Calculated properties

Fe6CoNi (space group P4/mmm, no. 123) by GAM (remark: doubtful: it includes the strain energy of another functional's geometry) => excess enthalpy over a mechanical mixture of Fm-3m Fe3Co and Fm-3m Fe3Ni -2.833 meV atom⁻¹